Computed values

At the CCSD(T)//ωB97X-D3(BJ) level, the gas-phase dissociative electron attachment e⁻ + SnCl3(SMe) → SnCl3 + SMe⁻ (remark: not checked against measurements) shows a thermochemical threshold E_th(0 K) of 1.01 eV.
According to B2GP-PLYP-D3(BJ)//ωB97X-D3(BJ), the gas-phase ion-pair formation e⁻ + TaCl4(hfac) → TaCl4⁺ + hfac⁻ + e⁻ (hfac: hexafluoroacetylacetonato) (remark: not checked against measurements) has a thermochemical threshold E_th(0 K) of 7.44 eV.
At the r2SCAN-D4//ωB97X-D3(BJ) level, the gas-phase dissociative ionization e⁻ + Hf(NMe2)3(OSiH3) → Hf(NMe2)2(OSiH3)⁺ + NMe2 + 2 e⁻ (remark: not checked against measurements) shows a thermochemical threshold E_th(0 K) of 9.54 eV.
At the B2GP-PLYP-D3(BJ)//ωB97X-D3(BJ) level, the gas-phase dissociative electron attachment e⁻ + Hf(OMe)4(py) → Hf(OMe)3(py) + OCH3⁻ (py: pyridine) (remark: not checked against measurements) shows a thermochemical threshold E_th(0 K) of 3.01 eV.
At the CCSD(T)//ωB97X-D3(BJ) level, the gas-phase dissociative electron attachment e⁻ + Mg(EtCp)(NH2) → Mg(EtCp)⁻ + NH2 (remark: not checked against measurements) shows a thermochemical threshold E_th(0 K) of 2.51 eV.
At the B2GP-PLYP-D3(BJ)//ωB97X-D3(BJ) level, the gas-phase dissociative ionization e⁻ + Hf(NMe2) → Hf + NMe2⁺ (rearranged) + 2 e⁻ (remark: not checked against measurements; an atom's spin-orbit lowering may be too small) shows a thermochemical threshold E_th(0 K) of 9.77 eV.
At the r2SCAN-D4//ωB97X-D3(BJ) level, the gas-phase dissociative ionization e⁻ + GaMe2(iPr-amd) → GaMe2 + iPr-amd⁺ (rearranged) + 2 e⁻ (iPr-amd: N,N'-diisopropylacetamidinato) (remark: not checked against measurements) shows a thermochemical threshold E_th(0 K) of 9.77 eV.
According to PBE0-D3(BJ)//ωB97X-D3(BJ), the gas-phase dissociative ionization e⁻ + Zr(SiH3)(NMe2)3 → Zr(SiH3)(NMe2)2⁺ + NMe2 + 2 e⁻ (remark: not checked against measurements) has a thermochemical threshold E_th(0 K) of 9.63 eV.
At the PBE0-D3(BJ)//ωB97X-D3(BJ) level, the gas-phase dissociative electron attachment e⁻ + NbCl5(PMe3) → NbCl4(PMe3) + Cl⁻ (remark: not checked against measurements) shows a thermochemical threshold E_th(0 K) of -0.57 eV.
According to B2GP-PLYP-D3(BJ)//ωB97X-D3(BJ), the gas-phase dissociative electron attachment e⁻ + MoO2(NH2)(iPr-amd) → MoO2(iPr-amd)⁻ + NH2 (iPr-amd: N,N'-diisopropylacetamidinato) (remark: not checked against measurements) has a thermochemical threshold E_th(0 K) of 1.96 eV.
According to B2GP-PLYP-D3(BJ)//ωB97X-D3(BJ), the gas-phase ion-pair formation e⁻ + TiEt4 → TiEt3⁺ (rearranged) + C2H5⁻ + e⁻ (remark: not checked against measurements) has a thermochemical threshold E_th(0 K) of 8.30 eV.
At the CCSD(T)//ωB97X-D3(BJ) level, the gas-phase dissociative ionization e⁻ + Si(OH)(OMe)3 → Si(OMe)3⁺ + OH + 2 e⁻ (remark: not checked against measurements) shows a thermochemical threshold E_th(0 K) of 11.97 eV.
According to r2SCAN-D4//ωB97X-D3(BJ), the gas-phase dissociative electron attachment e⁻ + SiF3(iPr-amd) → SiF2(iPr-amd)⁻ (rearranged) + F (iPr-amd: N,N'-diisopropylacetamidinato) (remark: not checked against measurements) has a thermochemical threshold E_th(0 K) of 5.20 eV.
According to ωB97M-V//ωB97X-D3(BJ), the gas-phase ion-pair formation e⁻ + Hf(SiH3)(NMe2)3 → Hf(SiH3)(NMe2)2⁺ + NMe2⁻ + e⁻ (remark: not checked against measurements) has a thermochemical threshold E_th(0 K) of 9.66 eV.
At the PBE0-D3(BJ)//ωB97X-D3(BJ) level, the gas-phase dissociative electron attachment e⁻ + Hf(OMe)3(OSiMe3) → Hf(OMe)3⁻ + OSiMe3 (remark: not checked against measurements) shows a thermochemical threshold E_th(0 K) of 5.49 eV.
According to ωB97M-V//ωB97X-D3(BJ), the gas-phase dissociative ionization e⁻ + SeMe(tBu) → SeMe + tBu⁺ + 2 e⁻ (remark: not checked against measurements) has a thermochemical threshold E_th(0 K) of 9.04 eV.
According to CCSD(T)//ωB97X-D3(BJ), the gas-phase ion-pair formation e⁻ + Ta(NMe2) → Ta⁻ + NMe2⁺ (rearranged) + e⁻ (remark: not checked against measurements; an atom's spin-orbit lowering may be too small) has a thermochemical threshold E_th(0 K) of 9.32 eV.
At the ωB97M-V//ωB97X-D3(BJ) level, the gas-phase dissociative electron attachment e⁻ + TaF5(NCMe) → TaF4(NCMe)⁻ (rearranged) + F (NCMe: acetonitrile) (remark: not checked against measurements) shows a thermochemical threshold E_th(0 K) of 3.33 eV.
According to B2GP-PLYP-D3(BJ)//ωB97X-D3(BJ), the gas-phase dissociative ionization e⁻ + GaCp3 → GaCp2 + Cp⁺ + 2 e⁻ (remark: not checked against measurements) has a thermochemical threshold E_th(0 K) of 10.90 eV.
According to ωB97M-V//ωB97X-D3(BJ), the gas-phase ion-pair formation e⁻ + TeMePh → TeMe⁻ + Ph⁺ + e⁻ (remark: not checked against measurements) has a thermochemical threshold E_th(0 K) of 9.10 eV.
At the CCSD(T)//ωB97X-D3(BJ) level, the gas-phase ion-pair formation e⁻ + Si(OH)(OMe)3 → Si(OH)(OMe)2⁺ + OCH3⁻ + e⁻ (remark: not checked against measurements) shows a thermochemical threshold E_th(0 K) of 10.11 eV.
According to CCSD(T)//ωB97X-D3(BJ), the gas-phase ion-pair formation e⁻ + ZrH(NHMe)3 → ZrH(NHMe)2⁺ + NHMe⁻ + e⁻ (remark: not checked against measurements) has a thermochemical threshold E_th(0 K) of 9.67 eV.
According to B2GP-PLYP-D3(BJ)//ωB97X-D3(BJ), the gas-phase ion-pair formation e⁻ + Se(NH2)(NHtBu) → Se(NH2)⁻ + NHtBu⁺ (rearranged) + e⁻ (remark: not checked against measurements) has a thermochemical threshold E_th(0 K) of 5.78 eV.
According to ωB97M-V//ωB97X-D3(BJ), the gas-phase ion-pair formation e⁻ + Ti(NHMe)(NMe2)3 → Ti(NMe2)3⁺ + NHMe⁻ + e⁻ (remark: not checked against measurements) has a thermochemical threshold E_th(0 K) of 8.83 eV.